First-principles data

Task: estimate the r2SCAN result for hexagonal BaPdAl$_9$ in P6$_3$/mmc, No. 194.
Answer: plasma frequency ω$_p$ 4.10 eV, rms Fermi velocity ⟨v_F²⟩^(1/2) 6.84 ×10⁵ m/s, interconnect figure of merit ρλ 20.8 ×10⁻¹⁶ Ω m², smallest principal plasma frequency 3.69 eV, largest principal plasma frequency 4.29 eV and product of bulk resistivity and mean free path (ρ$_{0λ}$) along the optimal axis 19.2 ×10⁻¹⁶ Ω m²